Calculated properties

Formula  Symmetry  Theory  Result  measured
Pb₂₆CsSe₂₆Br  #160  HSEsol  density 8.16 g cm⁻³  -
Ta₅SeS₂  #99  r²SCAN+D4  density 12.03 g cm⁻³; energy relative to competing phases 87 meV atom⁻¹; electronic DOS g(EF) 0.46 per eV per atom  -
ErPt  P63/mmc  DFT (PBEsol)  density 13.58 g cm⁻³; energy relative to competing phases 64 meV atom⁻¹; electronic DOS g(EF) 0.37 per eV per atom  -
B1 PbSe  -  r²SCAN+rVV10  density 8.22 g cm⁻³; E_coh per atom 3.57 eV per atom  density = 8.3 g/cm³, cohesive energy = 523 kJ/mol (heats of formation)
Nb₈O (niobium oxide)  #69  DFT (r2SCAN)  density 8.32 g cm⁻³; energy relative to competing phases 28 meV atom⁻¹; E_coh per atom 6.50 eV per atom; electronic DOS g(EF) 0.73 per eV per atom  -
Hf₂Ti₆N₇ (hafnium titanium nitride)  #225  DFT (r2SCAN)  density 7.60 g cm⁻³; energy relative to competing phases 39 meV atom⁻¹; E_coh per atom 6.79 eV per atom; electronic DOS g(EF) 0.57 per eV per atom  -
Zr₂CN  #123  DFT (r2SCAN)  density 6.89 g cm⁻³; energy relative to competing phases 9 meV atom⁻¹; E_coh per atom 7.47 eV per atom; electronic DOS g(EF) 0.24 per eV per atom  -
Sr-Pd-Sn compound SrPd₄Sn₁₂  #204  r²SCAN+rVV10  density 7.66 g cm⁻³; energy relative to competing phases 27 meV atom⁻¹; E_coh per atom 3.96 eV per atom; electronic DOS g(EF) 0.43 per eV per atom  -